DD-RSH-CAM run on In3AlAs4 (#215), Er(Al) center, atomically ordered alloy finished: only stable charge state q = 0.00 e
HSE06 run on GaAl3P4 (#215), Gd(Al) center, atomically ordered alloy finished: only stable charge state q = 0.00 e
HSE06 run on Zn4SeS3 (#215), K(i) center, atomically ordered alloy (remark: a lower state may be missing; the carriers may be the host's own; a further charge may be stable; this method missed its lab check) finished: only stable charge state q = 1 e
HSE06 run on zinc-blende BAs, K(i) center (remark: the carriers may be the host's own; a lower state may be missing; a further charge may be stable; this method missed its lab check) finished: only stable charge state q = 1 e